Within PBEsol ΔSCF on r²SCAN+rVV10 geometries, a surface Ru atom (bonded to 9 Ru, and to N of the adsorbate; 0.1 Å above the adsorbate-free surface's top heavy atom) beside the adsorbed product of the step NH3 → NH2* + H* (NH3 dissociates at a bond to H) on bare (0001)-oriented ruthenium surface (0.99 nm⁻² coverage) (remark: the product may have lower forms) is found to have a binding energy of the Ru 3d5/2 photoemission line (zero at the Fermi level, calibrated using one measured line) of 279.88 eV and a Ru 3d5/2 binding energy shift relative to the substrate peak of -0.11 eV. A Ru atom (in O3Ru; bonded to 3 O, and to 2 Cu of the surface) of the adsorbed product of the step RuO4 → RuO3* + O* on bare (111)-oriented copper surface (1.14 nm⁻² coverage) was studied in PBEsol ΔSCF on r²SCAN+rVV10 geometries (remark: its lab check passed, but had no case like this; its calibration, in a metal, may not carry over; the product may have lower forms; less sure for a transition metal in a compound), where its binding energy of the Ru 3d5/2 photoemission line (zero at the Fermi level, calibrated using one measured line) equals 281.12 eV. A surface Ru atom (bonded to 6 Al and 4 Ru, and to Cl and Nb of the adsorbate; 0.2 Å above the adsorbate-free surface's top heavy atom) beside reacted NbCl5 (split into Cl3Nb (on Al and Ru) and 2 × Cl (on Al and Ru)) on bare RuAl(110) (coverage 1.00 per nm²) was studied in PBEsol ΔSCF on r²SCAN+rVV10 geometries (remark: its lab check passed, but had no case like this; its calibration, in a metal, may not carry over; other products may be lower), where its binding energy of the Ru 3d5/2 photoemission line (zero at the Fermi level, calibrated using one measured line) equals 279.03 eV. A Ru atom (bonded to 4 O) of intact adsorbed RuO4 on (111) face of TiN with a full O adlayer, one-third H-capped, occupying the positions of the missing next N layer (1.08 nm⁻² coverage) was studied in PBEsol ΔSCF on r²SCAN+rVV10 geometries (remark: its lab check passed, but had no case like this; an idealized termination; partly dissociated, with a bond stretched by over 18%; its calibration, in a metal, may not carry over; a bond of the surface opens; less sure for a transition metal in a compound), where its binding energy of the Ru 3d5/2 photoemission line (zero at the Fermi level, calibrated using one measured line) equals 281.45 eV.